Simulation summary

Calculations on BaAu3Ga (space group I4mm) (lattice parameters set to BaAu3Si values) with TM yield a density of states within about 0.2 eV of the Fermi level of 0.469 states/eV per atom.
With rMS-RPBEl, we obtain for CoAl3 (space group Cmcm) a density of states within about 0.2 eV of the Fermi level of 0.445 states/eV per atom.
Calculations on WSi2C3 (space group Imm2) (uniaxial [001] strain of +1.5%, laterally clamped) with rSCAN yield a density of states within about 0.2 eV of the Fermi level of 0.372 states/eV per atom.
With optPBE-vdW, we obtain for YZn6Sb (space group P4/mmm) (lattice parameters set to YPd6Sb values) a density of states within about 0.2 eV of the Fermi level of 0.456 states/eV per atom.